Calculated properties

r2SCAN+SOC predicts that Ti₉SnO₂₀ in #12 has a r²SCAN bandgap including SOC of 2.27 eV.
r²SCAN predicts that α-cristobalite AlPO₄ has a band gap pressure coefficient of 150 meV/GPa, a theoretical dE_g/d ln V of -1.80 eV, a theoretical volume deformation potential of the minimum direct band gap of -1.80 eV and a bulk modulus of elasticity of 12.0 GPa. In experiments on AlPO4 (berlinite, P3121), the bulk modulus is 29.3 GPa (298 K, adiabatic, constant electric field).
r2SCAN+U+rVV10 gives CoHfCl6 in C2/c an effective mass of electrons in the layer plane of 9.7 m0, an electron density-of-states effective mass of 11 m0, an effective density of states in the conduction band at room temperature of 9.2e+20 per cm³, a separation between the lowest conduction band and the next one of the same spin of 0.62 eV, a mh* of 11 m0 and an intralayer hole effective mass of 8.4 m0.
r2SCAN+rVV10 predicts that TaNbW₂S₈ in #25 has a plasma frequency of 2.11 eV, a vF,rms of 3.00 ×10⁵ m/s, a ρ·λ of 33.8 ×10⁻¹⁶ Ω m², a smallest intraband plasma frequency of 0.45 eV, a maximum plasma frequency of 2.92 eV and a ρλ product along the best axis of 17.5 ×10⁻¹⁶ Ω m².
r2SCAN+rVV10 gives C4H10Cl2S2Zn in P21/c an occupation n_3d per Zn atom of 10, a centre of gravity of the occupied Zn 3d states with respect to the top of the valence band of -5.24 eV, an occupation n_2p per C atom of 3.4, an occupation n_1s per H atom of 0.7, a centre of gravity of the occupied H 1s states with respect to the top of the valence band of -5.35 eV and an occupation n_3p per S atom of 4.2.
r²SCAN gives CuAlCr₄S₈ in #216 a C11 of 152 GPa, a C12 of 71.4 GPa and a C44 of 53.6 GPa.
r2SCAN+rVV10 predicts that CsKLi4Sb2 in Pmm2 has a cell volume per atom of 29.6 Å³/atom.
r²SCAN gives TiTaMn₂Rh₂Al₂ in #115 a total spin moment M_spin with spin–orbit coupling (SOC) of 1.00 μB per formula unit.